[HSE06] PdHfAs(10-10) (P-62m), film 5.7 angstroms in thickness: density of states within about 0.2 eV of the Fermi energy = 0.661 states/eV per atom
[HSE06] vanadium(II) oxide(001) (P4/nmm), film 4.5 angstroms in thickness: density of states within about 0.2 eV of the Fermi energy = 0.328 states/eV per atom, spin polarisation of the electronic states near the Fermi level = 60.28 %, largest single-site spin moment (m_max) = 2.147 Bohr magnetons